Calculated properties

According to HSE06, Ge incorporated on the Al sublattice next to a N interstitial (Ge_Al–Nᵢ) in w-AlN (charge -1, spin 1/2, about Cs symmetry, nucleus: Al with 4 N at 1.87 to 1.89 Å, 3.21 Å from the atom with the most spin, mean of 2 alike) (remark: this charge is never the stable one; the isotropic part lacks core polarization) has a smallest-magnitude principal component of A(²⁷Al) of 6.65 MHz, an intermediate-magnitude principal value of the ²⁷Al hyperfine tensor of 7.08 MHz and a largest-magnitude principal component of A(²⁷Al) of 10.9 MHz.